Task: estimate the r2SCAN+rVV10 result for monoclinic Ga(SO4)F [C2/c].
Answer: effective mass of electrons 0.61 m_0

Task: estimate the r2SCAN, over all directions result for orthorhombic TiO2 [Pbcn].
Answer: effective mass of electrons 1.79 m_0
Experiment gives TiO2 (anatase, I41/amd) an electron mass of 1 m_e (single crystal).

Q: What does HSE06 with spin-orbit coupling where it matters, over all directions give for InGa14Sb3As12 [I-4] (carriers: electrons)?
A: The effective mass of electrons is 0.06 m_0.

Task: estimate the HSE06 with spin-orbit coupling where it matters, over all directions result for monoclinic Ca7MgCd2O10 [Cm] (carriers: electrons).
Answer: effective mass of electrons 0.41 m_0

Q: What does r2SCAN, over all directions give for HgTe [P3221]?
A: The effective mass of electrons is 0.32 m_0.
Measurements on HgTe (zincblende, F-43m) find an electron mass of 0.028 m_e.

Task: estimate the HSE06 with spin-orbit coupling where it matters, over all directions result for MgCdBe2S4 [Pc] (carriers: electrons).
Answer: effective mass of electrons 0.34 m_0

Task: estimate the r2SCAN+rVV10 result for triclinic RbKNa2Bi2Si2O7(CO3)2 [P1].
Answer: effective mass of electrons 1.57 m_0

Q: What does HSE06 with spin-orbit coupling where it matters, over all directions give for orthorhombic Be2GaPN4 [Pnma]?
A: The effective mass of electrons is 0.44 m_0.

Task: estimate the r²SCAN result for triclinic MgBe7Si8N16 [P1].
Answer: effective mass of electrons 0.53 m_0

Q: What does r2SCAN+rVV10 give for Cs2AgI3 [Pnma]?
A: The effective mass of electrons is 0.38 m_0.

Task: estimate the HSE06 with spin-orbit coupling where it matters, over all directions result for monoclinic Ga2Ge2O7 [P2/m].
Answer: effective mass of electrons 0.29 m_0

Task: estimate the r2SCAN+rVV10 result for tetragonal AlTaO4 [I4_1md].
Answer: effective mass of electrons 1.35 m_0

Task: estimate the r2SCAN+rVV10 result for Ga3Al2O6(AsO4) [R-3].
Answer: effective mass of electrons 0.41 m_0

Task: estimate the HSE06 with spin-orbit coupling where it matters, over all directions result for K40Cu7AsO16Se8 [Fmm2] (carriers: electrons).
Answer: effective mass of electrons 0.76 m_0

Q: What does r2SCAN+rVV10, without spin-orbit coupling, over all directions give for trigonal Ga2S3 [P-3c1]?
A: The effective mass of electrons is 0.44 m_0.

Task: estimate the r2SCAN+rVV10 result for rhombohedral CdCl2 [R-3m].
Answer: effective mass of electrons 0.38 m_0